Simulation summary

Compound & System & Theory & Remark & Result \\
\hline
a Ga vacancy near the interface of Al2O3 on Ga-terminated GaAs(001) & 9.0 Å into the GaAs from interface 2, the lower cation-terminated (001) face of GaAs against Al2O3, at a site bonded to 4 As & HSE06 & one site in one model; a metastable level; the defect moves or rebonds away from this site; not converged with the cell's size; this method missed its lab check; includes rebonding & ET,vert(0→-1) − EV(GaAs) 1.19 eV; reorganization energy in the final charge state, q = 0 → -1 1.09 eV; total mass-weighted displacement, 0/-1 18.4 amu^½ Å \\
oxygen vacancy near the HfO2/GaAs(110) interface & 2.0 Å into amorphous HfO2 from interface 1, the upper GaAs(110) face against HfO2, site bonded to 3 Hf & HSE06 & one site in one model; a lower structure may be missing; this method missed its lab check & ET,vert(+2→+1) − EV(GaAs) 1.22 eV; reorganization energy in the final charge state, q = +2 → +1 0.96 eV; ET,vert(+1→+2) − EV(GaAs) -0.42 eV; reorganization energy in the final charge state, q = +1 → +2 0.69 eV; total mass-weighted displacement, +2/+1 5.7 amu^½ Å \\
As vacancy near the interface of Al0.25Ga0.75As strained in-plane to the GaAs(001) lattice & depth in Al0.25Ga0.75As = 5.0 Å relative to interface 1, first-shell neighbours 1×Al, 3×Ga & HSE06 & one site in one model; a metastable level; includes a wider rearrangement of the stack; this method missed its lab check; includes rebonding & ET,vert(0→-1) − EV(GaAs) 1.01 eV; reorganization energy in the final charge state, q = 0 → -1 0.39 eV; ET,vert(-1→0) − EV(GaAs) 0.09 eV; reorganization energy in the final charge state, q = -1 → 0 0.52 eV; total mass-weighted displacement, 0/-1 11.7 amu^½ Å \\